TiMo3 in Cmmm, (010) surface, 6.7 Å film; r²SCAN+SOC; average DOS within approximately ±0.2 eV of the Fermi level 1.242 states/eV per atom
C54 TiGe2 in Fddd, (001) surface, 10.9 Å film; LDA; average DOS within approximately ±0.2 eV of the Fermi level 0.745 states/eV per atom
TaPt in Pmma, no. 51, (0 0 1)-oriented surface, 5.0 Å thick; r²SCAN+SOC; average DOS within approximately ±0.2 eV of the Fermi level 0.949 states/eV per atom
V2Pd5 in C2/c, no. 15, (0 0 1)-oriented surface, 7.0 Å thick; r²SCAN; average DOS within approximately ±0.2 eV of the Fermi level 0.795 states/eV per atom; electron spin polarization in an energy window around EF 24.15 %; largest local spin magnetic moment μ_spin 1.733 μB
Sc2AgGa2 in P4/mbm, no. 127, (1 0 0)-oriented surface, 13.4 Å thick; r²SCAN; average DOS within approximately ±0.2 eV of the Fermi level 0.783 states/eV per atom
WRu3Al2 in P4/mmm, no. 123, (1 1 0)-oriented surface, 8.5 Å thick; GGA-PBEsol; average DOS within approximately ±0.2 eV of the Fermi level 0.664 states/eV per atom
Ta5Mo2 in I4/mmm, no. 139, (1 0 1)-oriented surface, 9.6 Å thick; r²SCAN; average DOS within approximately ±0.2 eV of the Fermi level 0.805 states/eV per atom
CaMgPt2Al in I-4m2, (100) surface, 8.2 Å film; rev-vdW-DF2 (remark: doubtful); average DOS within approximately ±0.2 eV of the Fermi level 0.349 states/eV per atom
PdAu6In2 in C2/m, no. 12, (0 1 0)-oriented surface, 4.1 Å thick; GGA-PBEsol (remark: doubtful: the cells may differ in a second way, such as a distortion that only some of them made, so their differences needn't come from the stated change); average DOS within approximately ±0.2 eV of the Fermi level 0.266 states/eV per atom
Ti5Te in Cmmm, no. 65, (1 0 0)-oriented surface, 8.1 Å thick; HSE03; average DOS within approximately ±0.2 eV of the Fermi level 1.045 states/eV per atom
Au2Pd3Sn2 in C2/m; r²SCAN; average DOS within approximately ±0.2 eV of the Fermi level 0.300 states/eV per atom
Ti3GaAl2, slab model of the (100) surface, film thickness ca. 8 Å, Miller indices {112} referred to the underlying tetragonal lattice; GGA-PBEsol; average DOS within approximately ±0.2 eV of the Fermi level 1.226 states/eV per atom
Ti5Co in P63/mmc, no. 194, (10-10)-oriented surface, 9.4 Å thick; GGA-PBEsol; average DOS within approximately ±0.2 eV of the Fermi level 1.173 states/eV per atom
Hf2TiC2 in C2/m, no. 12, (0 0 1)-oriented surface, 11.7 Å thick; vdW-DF3-opt1; average DOS within approximately ±0.2 eV of the Fermi level 0.513 states/eV per atom
Mn3Fe2Co2 in R3m, (11-20) surface, 4.8 Å film; HSE06; average DOS within approximately ±0.2 eV of the Fermi level 0.174 states/eV per atom; electron spin polarization in an energy window around EF 32.38 %; largest local spin magnetic moment μ_spin 4.029 μB
Au6Ag5In, slab model of the (001) surface, film thickness ca. 12 Å, Miller indices {110} referred to the underlying tetragonal lattice; r²SCAN (remark: doubtful); average DOS within approximately ±0.2 eV of the Fermi level 0.344 states/eV per atom
TaCoTe5 in Cmcm, no. 63, 2D sheet, 1 ML; HSE06; average DOS within approximately ±0.2 eV of the Fermi level 0.386 states/eV per atom
Sr2Ag2Ge in C2/c, no. 15, (0 1 0)-oriented surface, 6.0 Å thick; HSE06; average DOS within approximately ±0.2 eV of the Fermi level 0.547 states/eV per atom
ScAuIn in P-6m2, (11-20) surface, 7.0 Å film; r²SCAN+SOC; average DOS within approximately ±0.2 eV of the Fermi level 0.658 states/eV per atom
Au3In, slab model of the (001) surface, thickness ~10 Å, Al replacing the outermost In atoms; r²SCAN (remark: doubtful); average DOS within approximately ±0.2 eV of the Fermi level 0.316 states/eV per atom
2H-NbTe2 in P63/mmc; LDA (VWN); average DOS within approximately ±0.2 eV of the Fermi level 0.930 states/eV per atom
Hf2TiMoN2 in Amm2; HSE06; average DOS within approximately ±0.2 eV of the Fermi level 0.327 states/eV per atom
Zr2TiCu in P4/mmm, no. 123, (1 1 0)-oriented surface, 8.7 Å thick; GGA-PBEsol; average DOS within approximately ±0.2 eV of the Fermi level 1.353 states/eV per atom
Cu2Al, slab model of the (10-10) surface, thickness ≈ 11 Å, indexed as {211} in the underlying cubic cell; HSE06; average DOS within approximately ±0.2 eV of the Fermi level 0.269 states/eV per atom
Ca2La3Ir2 in C2/m, (110) surface, 3.7 Å film; vdW-DF2; average DOS within approximately ±0.2 eV of the Fermi level 0.963 states/eV per atom
LaAu in Pnma, no. 62, (0 0 1)-oriented surface, 8.9 Å thick; GGA-PBEsol; average DOS within approximately ±0.2 eV of the Fermi level 1.038 states/eV per atom
Pd4Cu3Sn2 in C2/m, no. 12, (0 0 1)-oriented surface, 15.9 Å thick; r²SCAN; average DOS within approximately ±0.2 eV of the Fermi level 0.382 states/eV per atom
Ti5Si in R32, no. 155, (10-10)-oriented surface, 7.2 Å thick; BEEF-vdW; average DOS within approximately ±0.2 eV of the Fermi level 1.413 states/eV per atom
Y5PdAl4 in P4/mmm, no. 123; GGA-PBEsol; average DOS within approximately ±0.2 eV of the Fermi level 0.355 states/eV per atom; G_VRH 36.55 GPa; Young's modulus E in the Hill approximation 93.85 GPa; elastic stiffness constant C11 102.5 GPa; elastic stiffness constant C12 57.32 GPa; elastic stiffness constant C13 60.58 GPa
YHfIr2 in P4/mmm, no. 123, (1 1 0)-oriented surface, 9.1 Å thick; GGA-PBEsol; average DOS within approximately ±0.2 eV of the Fermi level 0.608 states/eV per atom
RuFeSi in Cmcm, (100) surface, 5.7 Å film; GGA-PBEsol; average DOS within approximately ±0.2 eV of the Fermi level 0.883 states/eV per atom; electron spin polarization in an energy window around EF -31.47 %; largest local spin magnetic moment μ_spin 2.573 μB
WB, (100) film, about 10 Å thick; HSE06; average DOS within approximately ±0.2 eV of the Fermi level 0.317 states/eV per atom